First-principles data

According to r²SCAN+rVV10, monoclinic (P21/c) HfO2 with Y on 6.25% of the cation sites and F on 3.12% of the anion sites (stress-free, one quasi-random Hf30Y2O62F2 cell) (remark: not checked against measurements) has a shortest lattice parameter of the pseudocubic cell of 5.119 Å, an intermediate pseudocubic lattice parameter of 5.192 Å and a longest cell edge in the pseudocubic setting of 5.289 Å. According to r²SCAN+rVV10, Al/Ta co-substituted Hf0.5Zr0.5O2 (monoclinic, P21/c) with cation fractions of 12.5% and 12.5%, respectively (0 GPa, Hf12Zr12Al4Ta4O64 quasirandom supercell, single configuration) (remark: not checked against measurements) has a shortest lattice parameter of the pseudocubic cell of 5.054 Å, an intermediate pseudocubic lattice parameter of 5.081 Å and a longest cell edge in the pseudocubic setting of 5.287 Å. According to r2SCAN meta-GGA, tetragonal (P42/nmc) HfO2 with Gd on 6.25% of the cation sites and compensating vacancies on 1.56% of the O sites (stress-free, one quasi-random Hf30Gd2O63 cell) (remark: not checked against measurements; the tetragonal cell has distorted in this method) has a shortest lattice parameter of the pseudocubic cell of 5.112 Å, an intermediate pseudocubic lattice parameter of 5.113 Å and a longest cell edge in the pseudocubic setting of 5.176 Å. According to r2SCAN meta-GGA, vacancy-compensated Y-doped Hf0.5Zr0.5O2 (monoclinic, P21/c) with 6.25% Y on cation sites and 1.56% vacancies on O sites (in-plane cell vectors of the polar phase's (111) plane scaled by +1% biaxial strain, own orientation of lowest energy, one special quasi-random Hf15Zr15Y2O63 cell) (remark: not checked against measurements; the monoclinic phase is strongly distorted) has a shortest lattice parameter of the pseudocubic cell of 5.117 Å, an intermediate pseudocubic lattice parameter of 5.220 Å and a longest cell edge in the pseudocubic setting of 5.442 Å. According to DFT (PBEsol), antipolar orthorhombic (Pbca) Hf0.5Zr0.5O2 with Ti on 6.25% of the cation sites (clamped to the polar phase's (001) plane at +1% biaxial strain, in its own lowest orientation, one quasi-random Hf15Zr15Ti2O64 cell) (remark: not checked against measurements) has a shortest lattice parameter of the pseudocubic cell of 4.949 Å, an intermediate pseudocubic lattice parameter of 5.064 Å and a longest cell edge in the pseudocubic setting of 5.286 Å. According to r²SCAN+rVV10, HfO2 + 3.12 at.% Ca (cation basis), orthorhombic Pbca, antipolar, with 1.56% of O sites empty to balance the dopant charge (in-plane cell vectors of the polar phase's (001) plane scaled by -1% biaxial strain, own orientation of lowest energy, one special quasi-random Hf31CaO63 cell) (remark: not checked against measurements) has a shortest lattice parameter of the pseudocubic cell of 4.971 Å, an intermediate pseudocubic lattice parameter of 5.092 Å and a longest cell edge in the pseudocubic setting of 5.183 Å. At the r²SCAN+rVV10 level, Pbca ZrO2 doped with 6.25% Sc on the cation sublattice, with 1.56% charge-compensating plus 1.56% uncompensated vacancies on the O sublattice (0 GPa, Zr30Sc2O62 quasirandom supercell, single configuration) (remark: not checked against measurements) shows a shortest lattice parameter of the pseudocubic cell of 5.031 Å, an intermediate pseudocubic lattice parameter of 5.086 Å and a longest cell edge in the pseudocubic setting of 5.247 Å. At the r2SCAN meta-GGA level, monoclinic (P21/c) HfO2 with Mn on 3.12% of the cation sites and compensating vacancies on 1.56% of the O sites (stress-free, one quasi-random Hf31MnO63 cell) (remark: not checked against measurements) shows a shortest lattice parameter of the pseudocubic cell of 5.119 Å, an intermediate pseudocubic lattice parameter of 5.177 Å and a longest cell edge in the pseudocubic setting of 5.296 Å. According to r2SCAN meta-GGA, antipolar orthorhombic (Pbca) Hf0.5Zr0.5O2 doped with 18.8 cat.% Ce (0 GPa, Hf13Zr13Ce6O64 quasirandom supercell, single configuration) has a shortest lattice parameter of the pseudocubic cell of 5.123 Å, an intermediate pseudocubic lattice parameter of 5.162 Å and a longest cell edge in the pseudocubic setting of 5.301 Å. According to DFT (PBEsol), Hf0.5Zr0.5O2 + 6.25 at.% Yb (cation basis), orthorhombic Pbca, antipolar, with 1.56% of O sites empty to balance the dopant charge (0 GPa, Hf15Zr15Yb2O63 quasirandom supercell, single configuration) (remark: not checked against measurements) has a shortest lattice parameter of the pseudocubic cell of 5.020 Å, an intermediate pseudocubic lattice parameter of 5.083 Å and a longest cell edge in the pseudocubic setting of 5.241 Å. According to r²SCAN+rVV10, Mg-doped tetragonal (P42/nmc) Hf0.5Zr0.5O2 with Mg on 3.12% of cation sites and compensating vacancies on 1.56% of O sites (in-plane cell vectors of the polar phase's (111) plane scaled by -3% biaxial strain, own orientation of lowest energy, one special quasi-random Zr16Hf15MgO63 cell) (remark: not checked against measurements; the tetragonal cell is distorted, and is tetragonal only on average) has a shortest lattice parameter of the pseudocubic cell of 5.104 Å, an intermediate pseudocubic lattice parameter of 5.107 Å and a longest cell edge in the pseudocubic setting of 5.247 Å. According to DFT (PBEsol), Gd-doped tetragonal (P42/nmc) ZrO2 with Gd on 12.5% of cation sites and compensating vacancies on 3.12% of O sites (in-plane cell vectors of the polar phase's (001) plane scaled by -2% biaxial strain, own orientation of lowest energy, one special quasi-random Zr28Gd4O62 cell) (remark: not checked against measurements) has a shortest lattice parameter of the pseudocubic cell of 4.997 Å, an intermediate pseudocubic lattice parameter of 5.173 Å and a longest cell edge in the pseudocubic setting of 5.177 Å.